Formula & System & Functional & Remark & net impact-induced energy change after slab relaxation, counting departed species at rest and taking the unimpacted slab plus free projectile as zero [eV] \\
\hline
initially clean buckled-dimer Si(100)-p(2×2) with 10.2 Cl atoms added per nm² & one impact of a neutral 15 eV Ar atom, perpendicular impact 0.1 Å from the topmost atom (Cl), trajectory 0.10 Å from Cl at +1.0 Å relative to the top and 1.68 Å from Si at the top, substrate T = 0 K & RPBE on r²SCAN geometries & not checked against measurements; one trajectory, not a mean & 3.84 \\
m-HfO$_2$($\bar{1}$11) fluorinated to 18.3 F atoms/nm² & one impact of a neutral 50 eV Ne atom, 0° incidence (along the normal), aimed 0.1 Å from the top Hf atom, passing an F 1.8 Å above the top at 0.54 Å and an Hf at the top at 0.10 Å, slab temperature 0 K & r²SCAN+rVV10 on r²SCAN geometries & not checked against measurements; one trajectory, not a mean & 8.31 \\